Computed values

| crystal | symmetry | case | functional | work function [eV] |
|---|---|---|---|---|
| BaLaTe4 | C2/m | (20-1) surface | r2SCAN | 4.11 |